Computed values

crystal  space group  functional  result  experiment
Ca3Ge3Te2S4  P-3m1, #164  DFT (r2SCAN)  crystallographic density Dx 4.19 g/cm³; energy above the lowest-energy combination of other phases 101 meV/atom; cohesive energy (E_coh) 4.06 eV atom⁻¹  -
VGaAl2  I-4m2, #119  DFT (r2SCAN)  crystallographic density Dx 5.08 g/cm³; cohesive energy (E_coh) 3.98 eV atom⁻¹; DOS at the Fermi level 0.167 per eV per atom  -
YSbSiO6  P312, #149  DFT (r2SCAN)  crystallographic density Dx 5.34 g/cm³; energy above the lowest-energy combination of other phases 56 meV/atom; cohesive energy (E_coh) 5.86 eV atom⁻¹  -
YbCuAs  P63/mmc  DFT (r2SCAN)  crystallographic density Dx 9.06 g/cm³; energy above the lowest-energy combination of other phases -17 meV/atom; cohesive energy (E_coh) 3.89 eV atom⁻¹  -
Cu2Ag7AuAlO2  P3m1  r²SCAN+rVV10  crystallographic density Dx 10.11 g/cm³; cohesive energy (E_coh) 4.04 eV atom⁻¹; DOS at the Fermi level 0.202 per eV per atom  -
HgBi2P2  C2/m, #12  r²SCAN+rVV10  crystallographic density Dx 8.33 g/cm³; energy above the lowest-energy combination of other phases 128 meV/atom; cohesive energy (E_coh) 2.46 eV atom⁻¹; DOS at the Fermi level 0.13 per eV per atom  -
Ta5Mo2Re  P4mm, #99  DFT (r2SCAN)  crystallographic density Dx 15.82 g/cm³; cohesive energy (E_coh) 7.59 eV atom⁻¹; DOS at the Fermi level 0.68 per eV per atom  -
TlInCl2  Pmma, #51  r²SCAN+rVV10  crystallographic density Dx 5.61 g/cm³; cohesive energy (E_coh) 3.00 eV atom⁻¹  -
Li2ScAl  Fm-3m, #225  DFT (r2SCAN)  crystallographic density Dx 2.12 g/cm³; energy above the lowest-energy combination of other phases 72 meV/atom; cohesive energy (E_coh) 2.86 eV atom⁻¹; DOS at the Fermi level 0.24 per eV per atom  -
LiLaMgNiIn2  Cmcm, #63  DFT-PBE  crystallographic density Dx 5.43 g/cm³; energy above the lowest-energy combination of other phases 85 meV/atom; cohesive energy (E_coh) 3.07 eV atom⁻¹; DOS at the Fermi level 0.69 per eV per atom  -
CaCdO2  I4_1/amd, #141  DFT (r2SCAN)  crystallographic density Dx 5.74 g/cm³; energy above the lowest-energy combination of other phases -1 meV/atom; cohesive energy (E_coh) 4.46 eV atom⁻¹  -
PbGaO(BO3)  Pnma, #62  r²SCAN+rVV10  crystallographic density Dx 6.93 g/cm³; cohesive energy (E_coh) 5.54 eV atom⁻¹  -
LiCd2BrCl4  P3m1  r²SCAN+D4  crystallographic density Dx 3.79 g/cm³; energy above the lowest-energy combination of other phases 31 meV/atom  -
TcOsAl2  P4/mmm, #123  DFT (r2SCAN)  crystallographic density Dx 10.30 g/cm³; energy above the lowest-energy combination of other phases 23 meV/atom; cohesive energy (E_coh) 5.90 eV atom⁻¹; DOS at the Fermi level 0.41 per eV per atom  -
OsBeGe  P3212  DFT (r2SCAN)  crystallographic density Dx 12.34 g/cm³; energy above the lowest-energy combination of other phases 29 meV/atom; cohesive energy (E_coh) 5.41 eV atom⁻¹  -
Bi2Sb2Te3  R-3m, #166  DFT (r2SCAN)  crystallographic density Dx 7.18 g/cm³; energy above the lowest-energy combination of other phases 13 meV/atom; cohesive energy (E_coh) 2.53 eV atom⁻¹; DOS at the Fermi level 0.02 per eV per atom  -
MoIn5Se2  P-3m1, #164  r²SCAN+rVV10  crystallographic density Dx 7.18 g/cm³; energy above the lowest-energy combination of other phases 79 meV/atom; cohesive energy (E_coh) 3.35 eV atom⁻¹; DOS at the Fermi level 0.27 per eV per atom  -
lithium zinc germanate  Pmn2_1, #31  r²SCAN+rVV10  crystallographic density Dx 4.24 g/cm³; cohesive energy (E_coh) 4.62 eV atom⁻¹  -
Nb3Au2  I4/mmm, #139  DFT (r2SCAN)  crystallographic density Dx 12.63 g/cm³; energy above the lowest-energy combination of other phases -33 meV/atom; cohesive energy (E_coh) 5.42 eV atom⁻¹; DOS at the Fermi level 0.68 per eV per atom  -
Tb3As2S  Immm, #71  DFT (r2SCAN)  crystallographic density Dx 7.70 g/cm³; energy above the lowest-energy combination of other phases -5 meV/atom; DOS at the Fermi level 0.24 per eV per atom  -
AlB2-type scandium diboride  -  DFT (r2SCAN)  crystallographic density Dx 3.66 g/cm³; DOS at the Fermi level 0.28 per eV per atom  density 3.67 g/cm³ (AlB2 type, 298 K)
PdSn4  Ccce, #68  DFT (r2SCAN)  crystallographic density Dx 8.00 g/cm³; energy above the lowest-energy combination of other phases 55 meV/atom; cohesive energy (E_coh) 3.58 eV atom⁻¹; DOS at the Fermi level 0.32 per eV per atom  -
chalcopyrite cadmium tin phosphide  -  DFT (LDA)  crystallographic density Dx 4.99 g/cm³  density 4.85 g/cm³ (chalcopyrite, 298 K, X-ray)
Y5RuGa  C2, #5  DFT (r2SCAN)  crystallographic density Dx 5.33 g/cm³; energy above the lowest-energy combination of other phases 43 meV/atom; cohesive energy (E_coh) 4.61 eV atom⁻¹; DOS at the Fermi level 0.91 per eV per atom  -